Computed values

vacuum-separated HfO<sub>2</sub> (101) slab containing 8 cation planes and constructed from the non-centrosymmetric orthorhombic structure (space group Pca2_1), polar axis along c, 3 O per surface replaced by 2 F each, per 36 Å² cell / LDA on r²SCAN+rVV10 geometries (remark: not checked against measurements) / energy of the crystal that it was cut from relative to the bulk monoclinic (P21/c) phase: 48.6 meV per cation
a free-standing (001) film of 4 cation layers cut from tetragonal (P42/nmc) ZrO2, indexed on a 3.6 × 3.6 × 5.2 Å cell, with 2 H2O taken up on each face per 26 Å² cell / one-shot HSE06 on r²SCAN+rVV10 orbitals and geometries (remark: not checked against measurements) / energy of the crystal that it was cut from relative to the bulk monoclinic (P21/c) phase: 96.6 meV per cation
isolated slab with 4 metal-atom layers built from bulk P42/nmc Hf<sub>0.5</sub>Zr<sub>0.5</sub>O<sub>2</sub> in the (110) orientation, indices based on a 3.6 × 3.6 × 5.2 Å unit cell, Hf and Zr ordered on alternate planes, no adsorbates, symmetry fixed / PBEsol on r²SCAN+rVV10 geometries (remark: not checked against measurements) / energy of the crystal that it was cut from relative to the bulk monoclinic (P21/c) phase: 106.6 meV per cation